HSE06+D3(BJ) predicts that a P dopant on a Se site (site 1 of 4) in trigonal MoS2Se2Ta [P3m1] (site fraction 1/12) has an electronic DOS in a window of about ±0.4 eV centered on the Fermi energy of 0.377 states/eV per atom. r2SCAN predicts that triclinic C3Cr2N5Ti6 [P1] has an electronic DOS in a window of about ±0.4 eV centered on the Fermi energy of 0.249 states/eV per atom, a spin polarization near E_F of -30.64 % and a largest single-site spin moment (m_max) of 2.221 μ_B. r2SCAN+SOC predicts that K substituting for Ba in BaAg6P2 [P4/mmm] (1 in 4) has an electronic DOS in a window of about ±0.4 eV centered on the Fermi energy of 0.292 states/eV per atom. PBEsol gives monoclinic Mg2RhZr [C2/m] an electronic DOS in a window of about ±0.4 eV centered on the Fermi energy of 0.575 states/eV per atom. r2SCAN gives Co substituting for Cu in Ta4CuGa [I422] (1 in 4) an electronic DOS in a window of about ±0.4 eV centered on the Fermi energy of 0.707 states/eV per atom. HSE06 gives a N dopant on a C site (site 2 of 3) in trigonal C3Ta2TiV3 [P3m1] (16.7% N substitution) an electronic DOS in a window of about ±0.4 eV centered on the Fermi energy of 0.318 states/eV per atom. PBEsol gives a neutral Sb vacancy (4-fold site) in Sr2Ir4SnSb3 [P-4m2] (30-atom cell) an electronic DOS in a window of about ±0.4 eV centered on the Fermi energy of 0.616 states/eV per atom. PBEsol gives a neutral Pt vacancy in PtPd2Ni5 [Pmm2] (32-atom cell) an electronic DOS in a window of about ±0.4 eV centered on the Fermi energy of 1.500 states/eV per atom, a spin polarization near E_F of -56.00 %, a total spin magnetic moment of the cell of 17.59 μ_B and a largest single-site spin moment (m_max) of 0.794 μ_B. r2SCAN+rVV10 predicts that a neutral Ni antisite on the Fe site in tetragonal FeNi2Rh [P4/mmm] (32-site supercell) has an electronic DOS in a window of about ±0.4 eV centered on the Fermi energy of 0.709 states/eV per atom, a spin polarization near E_F of -41.94 %, a total spin magnetic moment of the cell of 42.02 μ_B and a largest single-site spin moment (m_max) of 3.285 μ_B. r2SCAN+SOC gives tetragonal Al2Sc9Zr [P4/mmm] an electronic DOS in a window of about ±0.4 eV centered on the Fermi energy of 1.244 states/eV per atom. r2SCAN+D3(BJ) predicts that orthorhombic ordered V3Te1.5Se0.5 [Amm2] has an electronic DOS in a window of about ±0.4 eV centered on the Fermi energy of 0.702 states/eV per atom and a ΔE_mix vs. I4/mmm V3Te2 and I4/mmm V3Se2 of 6.753 meV per atom. HSE06 predicts that a neutral Cu antisite on the Hf site in tetragonal Al2CuHf [P4/mmm] (32-site supercell) has an electronic DOS in a window of about ±0.4 eV centered on the Fermi energy of 0.295 states/eV per atom. r2SCAN predicts that a Pb dopant on an Ag site in orthorhombic AgBa2O3 [Immm] (20% Pb substitution) has an electronic DOS in a window of about ±0.4 eV centered on the Fermi energy of 0.123 states/eV per atom. PBEsol gives Fe substituting for Mn in Mn2V3O8 [C2/m] (1 in 4) (remark: doubtful) an electronic DOS in a window of about ±0.4 eV centered on the Fermi energy of 0.547 states/eV per atom, a spin polarization near E_F of -14.15 %, a total spin magnetic moment of the cell of 15.58 μ_B and a largest single-site spin moment (m_max) of 3.838 μ_B. HSE06 predicts that BaPd3Ga4 [P4/mmm] has an electronic DOS in a window of about ±0.4 eV centered on the Fermi energy of 0.359 states/eV per atom. rev-vdW-DF2 predicts that a Ta dopant on a Hf site in cubic Hf3Si [Pm-3n] (site fraction 1/24) has an electronic DOS in a window of about ±0.4 eV centered on the Fermi energy of 1.076 states/eV per atom. PBEsol predicts that Sc5Sb4Se [Immm] has an electronic DOS in a window of about ±0.4 eV centered on the Fermi energy of 0.301 states/eV per atom. vdW-DF2 gives rhombohedral HfMoN6Nb4 [R3] an electronic DOS in a window of about ±0.4 eV centered on the Fermi energy of 0.209 states/eV per atom. r2SCAN predicts that a Mn dopant on a Fe site in cubic EuFe4Sb12 [Im-3] (site fraction 1/8) (remark: not the ground state; doubtful: the cells may be in different spin or electronic states, so their differences needn't come from the stated change) has an electronic DOS in a window of about ±0.4 eV centered on the Fermi energy of 0.523 states/eV per atom, a spin polarization near E_F of 50.14 % and a total spin magnetic moment of the cell of 15.01 μ_B. r2SCAN+SOC gives hexagonal CLa5Pb3 [P6_3/mcm] an electronic DOS in a window of about ±0.4 eV centered on the Fermi energy of 0.740 states/eV per atom. HISS predicts that tetragonal AlFe2 [I4_1/amd] has an electronic DOS in a window of about ±0.4 eV centered on the Fermi energy of 0.301 states/eV per atom, a spin polarization near E_F of -18.26 % and a largest single-site spin moment (m_max) of 3.024 μ_B. HSE06 predicts that a Pb dopant on a W site in orthorhombic tungsten diphosphide (site fraction 1/12) has an electronic DOS in a window of about ±0.4 eV centered on the Fermi energy of 0.197 states/eV per atom. PBEsol gives a neutral H interstitial in tetragonal Ir9NiTi2 [P4/mmm] (48-site supercell) an electronic DOS in a window of about ±0.4 eV centered on the Fermi energy of 0.901 states/eV per atom. LDA predicts that trigonal Au4Ga3Sn3 [P3m1] has an electronic DOS in a window of about ±0.4 eV centered on the Fermi energy of 0.334 states/eV per atom.